Formula & Case & Method & Remark & Result \\
\hline
Ge•(Si₂Ge) dangling bond near the relaxed Si₀.₅Ge₀.₅(001)/SiO₂ boundary & 0.9 Å into the Si0.5Ge0.5 from interface 1, total charge 0, reaction: Ge• + HCl → Ge-Cl + H & DFT-r2SCAN & one path at one site in one model; the released atom ends up bonded, not free; an end point may not be fully relaxed; the path dips below its start; not checked against measurements & energy of the initial state relative to the neutral dangling bond alone and HCl in the gas 0.81 eV \\
(110) surface of CuBr & reaction Cu(PMe3)* + PMe3(g) → Cu(PMe3)2* at a top Cu atom (originally bonded to 3 Br), 1.78 nm² supercell & ωB97M-V//r²SCAN+rVV10 & not checked against measurements; a state may be metastable; the whole slab distorted, so it may not be the real surface & reaction energy of the ligand's uptake -1.03 eV \\
amorphous Al₂O₃ (bare surface) & etch step (*Br)(*O)(*OH)2AlBr2 → the surface without it + AlBr3(g) (AlBr3 leaving; once the site has reacted with 3 HBr), at the Al that starts bonded to O at 1.86, O at 1.92, O at 1.96, Br at 2.42, Br at 2.60 and Br at 2.65 Å, whose 1.92 Å bond breaks, whose 1.86 Å bond breaks, whose 1.96 Å bond breaks, 1.11 nm² cell & r²SCAN+rVV10 & one patch of a glass that a learned potential made; the saddle covers only part of the step; the saddle may be that of another motion; so low a frequency is only rough & lower bound on the transition state's imaginary frequency 30 cm-1 \\
Si(100)-(2×1), with one Cl on each dimer atom & etch step (*Si)2SiCl2 + F(g) → (*Si)SiCl2F + *Si• (F• breaking the Si-Si back bond; once the site has reacted with 1 Cl2), 1.18 nm² cell & r²SCAN+rVV10 & includes the strain of a crowded layer; the path was followed in a higher electronic state & length of the new Si-F bond in the product 1.60 Å \\
vapor-phase ligand metathesis of Sn(CH₃)₄ with BH₃ giving SnH(CH₃)₃ and BH₂CH₃ & - & ωB97M-V//ωB97X-D3(BJ) & not checked against measurements & activation enthalpy at 298 K (from separated reactants, singlet path) 15.9 kJ/mol \\
MoO2Br2 adsorbed on Si-terminated Mo3Si(110) precovered with 17.7 Si per nm² & 1.35 nm² cell & optB88-vdW//rev-vdW-DF2 & the same calculation in rev-vdW-DF2 missed its lab check on clean surfaces; the surface itself rearranges; an adsorbed state may be short-lived; it may split as it lands; the search may have missed a lower arrangement of the layer & change in adsorption energy from the clean surface (positive if weaker) 1.03 eV \\
unsupported 6-cation-layer (111) slab cleaved from ferroelectric o-Hf₀.₅Zr₀.₅O₂ (Pca21) & polar c axis, alternate Hf and Zr layers, 1 × 2 in-plane cell, OH⁻/H⁺ passivation (2 of each, OH⁻ on the positive face, H⁺ on the negative face), 2 La-for-Hf substitution and 1 O vacancy per 91 Å² cell, dopants in the outermost cation plane at the positive face & one-shot HSE06 on r²SCAN+rVV10 orbitals and geometries & not checked against measurements; includes a lasting rearrangement of the host & solution energy (taking up hexagonal La2O3 and giving off monoclinic HfO2) -1.663 eV per La \\
perovskite-phase BaTiO₃ with Na occupying 1 of the Ba sites and F occupying 1 of the O sites in 8 formula units & most stable configuration found, fully relaxed, P1 symmetry, pseudocubic a ≤ b ≤ c & PBEsol on r²SCAN+rVV10 geometries & this method missed its lab check; functionals give different space groups & optical permittivity along a 6.12; optical permittivity along b 5.76; optical permittivity along c 5.41 \\